| compound | space group | functional | cell volume per atom [Å3/atom] |
|---|---|---|---|
| B1 Cd3 N3 | #123 | r2SCAN | 13.4 |